Computed values

* CdZn₄S₃Te₂ in Imm2: PET-OMat-S+D3(BJ) (machine-learned potential) lowest optical phonon at the zone centre (negative if imaginary) 30.83 cm⁻¹
* ZrZn2Si in P4/mmm: PET-OMat-S (machine-learned potential) lowest optical phonon at the zone centre (negative if imaginary) 115.0 cm⁻¹
* In2SbTe in P4/mmm: HSE06 lowest optical phonon at the zone centre (negative if imaginary) 27.45 cm⁻¹
* MoTiSiGe₃ in C2, (010) in-plane biaxial strain of -2.25%, no out-of-plane cell relaxation: PBEsol lowest optical phonon at the zone centre (negative if imaginary) 130.7 cm⁻¹
* CdHg₂In₃Sb₃Te₃ in Cm: r2SCAN lowest optical phonon at the zone centre (negative if imaginary) 23.18 cm⁻¹
* RhAg₂CuAl₄ intermetallic in P3m1: HSE06 lowest optical phonon at the zone centre (negative if imaginary) 44.75 cm⁻¹
* zinc chromium fluoride (ZnCrF₆) in R3̄, under uniaxial strain of +2.4% in the [0001] direction, other dimensions fixed: MACE-MPA-0 (machine-learned potential) lowest optical phonon at the zone centre (negative if imaginary) 87.63 cm⁻¹
* strontium lanthanum oxide (SrLaO₄) in Cm, +0.75% (100) biaxial strain: HSE06 lowest optical phonon at the zone centre (negative if imaginary) -244.3 cm⁻¹
* NbW₄Mo intermetallic in C2/m, pressure: 2 GPa: PBEsol lowest optical phonon at the zone centre (negative if imaginary) 150.8 cm⁻¹
* NbZrAg intermetallic in I4mm: PBEsol lowest optical phonon at the zone centre (negative if imaginary) 106.2 cm⁻¹
* lithium scandium niobium oxide (LiSc₂NbO₆) in R3, +3% (0001) biaxial strain: PBEsol lowest optical phonon at the zone centre (negative if imaginary) 149.2 cm⁻¹
* AlIn3N2PAs in P1, -1% uniaxial strain along [001]: r2SCAN lowest optical phonon at the zone centre (negative if imaginary) 82.23 cm⁻¹